First-principles data

With r²SCAN, we obtain for Pb2ZnNpS5 [Cmc21] an enthalpy of formation of -1.11 eV/atom. Calculations on La5Te5S [C2/m] with r2SCAN+rVV10 yield a real part of the dielectric function at 633 nm of 5.6 and a dielectric loss factor ε″ at 633 nm wavelength of 2.3. Calculations on Ca3Pd2Ga2 [Pbcm] with r²SCAN yield a ⟨V_Bader⟩(Ca) of 15.1 Å3, a ⟨V_Bader⟩(Pd) of 28.4 Å3 and a ⟨V_Bader⟩(Ga) of 28.0 Å3. Calculations on Ca2MgZnBi4 [I-4m2] with r2SCAN+rVV10 yield a C_abs/V of a small sphere in water (400–700 nm) of 8.7 μm²/μm³ and a C_abs/V of a small sphere in water (700–1350 nm) of 9.6 μm²/μm³.